ordered W0.2Mo0.8 (space group Fmmm) by GGA-PBE → longest W bond length in the first coordination shell 2.746 Å
ZrPI (space group P3m1) by PET-MAD-S 1.6+D3(BJ) (machine-learned potential) → bulk elastic modulus 32 GPa
FeSi (space group Pm-3m) by MACE-MPA-0 (machine-learned potential) → mean atomic volume 10.2 Å³ per atom
AlPN2, atomically thin sheet by HSE → calculated energy band gap 2.75 eV